First-principles data

With r2SCAN, we obtain for Hf3Zr3CoAl2 in P-62m a R at 589 nm of 54.41 %, a 589 nm refractive index of 3.359, an optical extinction coefficient at a wavelength of 589 nm of 3.235, a 193 nm refractive index of 1.303 and an optical extinction coefficient at a wavelength of 193 nm of 2.022. With r2SCAN, we obtain for Li3ZnAg3 in Amm2 a R at 589 nm of 88.52 %, a 589 nm refractive index of 0.607, an optical extinction coefficient at a wavelength of 589 nm of 4.309, a 193 nm refractive index of 0.792 and an optical extinction coefficient at a wavelength of 193 nm of 1.367. With PBEsol, we obtain for a neutral missing Ti atom ($\mathrm{V_{Ti}}$) in ordered Hf$_{0.5}$Ti$_{0.5}$N in #141 (32-atom simulation cell) a R at 589 nm of 44.55 %, a 589 nm refractive index of 0.832, an optical extinction coefficient at a wavelength of 589 nm of 1.626, a 193 nm refractive index of 2.364 and an optical extinction coefficient at a wavelength of 193 nm of 1.699. With TPSS, we obtain for Hf4P5 in I4/m a R at 589 nm of 41.33 %, a 589 nm refractive index of 3.418, an optical extinction coefficient at a wavelength of 589 nm of 1.946, a 193 nm refractive index of 1.709 and an optical extinction coefficient at a wavelength of 193 nm of 2.329. Calculations on VZrB$_{4}$ in #191 with revTPSS yield a R at 589 nm of 50.67 %, a 589 nm refractive index of 2.705, an optical extinction coefficient at a wavelength of 589 nm of 2.865, a 193 nm refractive index of 2.331 and an optical extinction coefficient at a wavelength of 193 nm of 1.756. With v2-sregTM, we obtain for Al$_{4}$NiRh$_{3}$ in #123 a R at 589 nm of 47.42 %, a 589 nm refractive index of 2.568, an optical extinction coefficient at a wavelength of 589 nm of 2.609, a 193 nm refractive index of 2.169 and an optical extinction coefficient at a wavelength of 193 nm of 1.724. Calculations on In5CP4 in I4/m with v2-sregTM yield a R at 589 nm of 41.62 %, a 589 nm refractive index of 4.186, an optical extinction coefficient at a wavelength of 589 nm of 1.337, a 193 nm refractive index of 1.464 and an optical extinction coefficient at a wavelength of 193 nm of 2.248. Calculations on La2Co7PtSi2 in C2/m with PBEsol yield a R at 589 nm of 63.01 %, a 589 nm refractive index of 2.913, an optical extinction coefficient at a wavelength of 589 nm of 4.024, a 193 nm refractive index of 1.587 and an optical extinction coefficient at a wavelength of 193 nm of 1.829.